HSE06 gives Cu_{Si} in zinc-blende SiC (total magnetic moment 2 μB for q = +1 and 3 μB for q = 0) (remark: the spin is unsure; such values missed their lab check) an emission linewidth at 0 K for electron capture by the +1 charge state of 0.30 eV.
r2SCAN predicts that Wᵢ in monoclinic HfO₂ (total magnetic moment 0 μB for q = 0 and 1 μB for q = -1) (remark: the spin is unsure; a lower electronic state was found; the host also self-traps holes; such values missed their lab check) has a free-to-bound emission linewidth at 0 K (hole capture in charge state -1) of 0.38 eV.